Q: What does HSE06+D3(BJ) give for P1 Si1 Te2 Ti2 (P-4m2, tetragonal)?
A: The frequency of the lowest Γ-point optical mode (negative values denote imaginary frequencies) is 84.47 cm^-1.

Q: What does EAM (force field) give for Co8 Ni1 Pt1 (P3m1, trigonal)?
A: The frequency of the lowest Γ-point optical mode (negative values denote imaginary frequencies) is 36.05 cm^-1.

Task: estimate the HSE result for P2 Ti2 W1 (P4/mbm, tetragonal).
Answer: frequency of the lowest Γ-point optical mode (negative values denote imaginary frequencies) 129.3 cm^-1

Task: estimate the CHGNet 0.3.0 (machine-learned potential) result for F6 Mg1 Mo1 (P-31c, trigonal).
Answer: frequency of the lowest Γ-point optical mode (negative values denote imaginary frequencies) 78.24 cm^-1

Q: What does GGA-PBEsol give for Ba1 Ca1 Sb1 (P4/nmm, tetragonal)?
A: The frequency of the lowest Γ-point optical mode (negative values denote imaginary frequencies) is 44.29 cm^-1.

Q: What does PET-MAD-S 1.6+D3(BJ) (machine-learned potential) give for Cs1 Cu1 Se1 (Cmcm, orthorhombic)?
A: The frequency of the lowest Γ-point optical mode (negative values denote imaginary frequencies) is 22.04 cm^-1.

Task: estimate the SevenNet-0 (machine-learned potential) result for Cr1 N3 Nb1 V1 (I4mm, tetragonal) (remark: doubtful: it relaxed to a cell whose proportions differ from the given one's by over 8%).
Answer: frequency of the lowest Γ-point optical mode (negative values denote imaginary frequencies) 68.29 cm^-1

Q: What does optB88-vdW give for zirconium ditelluride (P-3m1, trigonal)?
A: The frequency of the lowest Γ-point optical mode (negative values denote imaginary frequencies) is 98.96 cm^-1.

Task: estimate the r2SCAN+D3(BJ) result for arsenic trichloride (R-3, rhombohedral) (at p = 2 GPa).
Answer: frequency of the lowest Γ-point optical mode (negative values denote imaginary frequencies) 65.15 cm^-1

Task: estimate the PET-OMat-S (machine-learned potential) result for Cu2ZnPbS2Se2 (P1).
Answer: frequency of the lowest Γ-point optical mode (negative values denote imaginary frequencies) 64.59 cm^-1

Task: estimate the r²SCAN result for RbMgAgTe2 (I-4m2).
Answer: frequency of the lowest Γ-point optical mode (negative values denote imaginary frequencies) 44.17 cm^-1

Task: estimate the GGA-PBEsol result for magnesium metagermanate (Pbca, orthorhombic) (biaxially strained by -2.25% in the (001) plane, cell otherwise fixed).
Answer: frequency of the lowest Γ-point optical mode (negative values denote imaginary frequencies) 51.48 cm^-1